{"compound": "a (11-23) grain boundary in Ru with its roomy atom taken out", "method": "LDA (SIESTA, unrelaxed, basis: double-ζ polarised)", "specific resistance [fΩ m²]": 0.6593}
{"compound": "Σ17(530) grain boundary in Cu with substitutional S at the tight site", "method": "LDA (CP2K, on a learned potential's structure, transmission mesh ang: 130)", "specific resistance [fΩ m²]": 0.4829}